Calculated properties

Mg₂Rh₆C (Fm3̄m), point defect P_C, 1 of 4 replaced / DFT (PBEsol) / electronic density of states near the Fermi level (within about 0.4 eV): 0.789 states/eV per atom
La4Ga2Al (R-3m) / DFT (PBEsol) / electronic density of states near the Fermi level (within about 0.4 eV): 0.912 states/eV per atom
Ga₃B₁₅P₁₇O (P31m) / r2SCAN meta-GGA / electronic density of states near the Fermi level (within about 0.4 eV): 0.061 states/eV per atom
Pt₄S₃Te₅ (P3m1), point defect I_Te (site 2 of 5), 1 of 20 replaced / HSE03 / electronic density of states near the Fermi level (within about 0.4 eV): 0.280 states/eV per atom
TaIrCo₄ (F4̄3m), point defect v_Ir×, simulation box of 24 atoms / HSE06 hybrid DFT (remark: doubtful: the run may have ended in a false, metastable or unconverged electronic or spin state) / electronic density of states near the Fermi level (within about 0.4 eV): 0.384 states/eV per atom / spin polarization near EF: -20.09 % / total magnetic moment per cell: 28.64 Bohr magnetons
PdAu9Ag2 (P4/mmm), neutral Au vacancy (site 3 of 4), 24-atom cell / r2SCAN meta-GGA / electronic density of states near the Fermi level (within about 0.4 eV): 0.280 states/eV per atom
Ni₂AuIn₂ (P3m1) / OFR2 / electronic density of states near the Fermi level (within about 0.4 eV): 0.571 states/eV per atom
TiAgAl₃ (R3m) / vdW-DF-cx / electronic density of states near the Fermi level (within about 0.4 eV): 0.568 states/eV per atom
Ba3InSb2O9 (P-3m1) / MS-PBEl / electronic density of states near the Fermi level (within about 0.4 eV): 0.053 states/eV per atom
PtCu3Zn4 (Pmma), Ga substituting for Zn (site 2 of 2), 1 in 16 / HSE06 hybrid DFT / electronic density of states near the Fermi level (within about 0.4 eV): 0.238 states/eV per atom
CdSnBi2 (I-42d), neutral Sn-on-Cd antisite, 32-atom cell / SOGGA / electronic density of states near the Fermi level (within about 0.4 eV): 0.238 states/eV per atom
Co4Al3Ge (Pmmm) / HSE06 hybrid DFT / electronic density of states near the Fermi level (within about 0.4 eV): 0.280 states/eV per atom / spin polarization near EF: 5.25 % / largest atomic spin magnetic moment: 0.903 Bohr magnetons
PdBiTe (P213) / r2SCAN meta-GGA / electronic density of states near the Fermi level (within about 0.4 eV): 0.416 states/eV per atom
MnAu₂ (Pnma), point defect Heᵢ×, simulation box of 24 atoms / r²SCAN+rVV10 / electronic density of states near the Fermi level (within about 0.4 eV): 0.359 states/eV per atom / total magnetic moment per cell: 0.026 Bohr magnetons / largest atomic spin magnetic moment: 4.356 Bohr magnetons
La₆RuIr₂Rh (R3) / HSE06 hybrid DFT / electronic density of states near the Fermi level (within about 0.4 eV): 0.456 states/eV per atom
Au3Cu5Sn8 (P3m1) / r2SCAN meta-GGA / electronic density of states near the Fermi level (within about 0.4 eV): 0.326 states/eV per atom